Calculated properties

Task: estimate the DD-RSH-CAM result for the point defect Re_Zr in ZrSiO4 (space group I41/amd).
Answer: Re–O nearest-neighbour bond length for charge +3 1.91 Å, magnitude of the Re displacement from its lattice site for defect charge +3 0.00 Å, Re–O nearest-neighbour bond length for charge +2 2.01 Å, magnitude of the Re displacement from its lattice site for defect charge +2 0.00 Å, Re–O nearest-neighbour bond length for charge +1 1.99 Å and magnitude of the Re displacement from its lattice site for defect charge +1 0.19 Å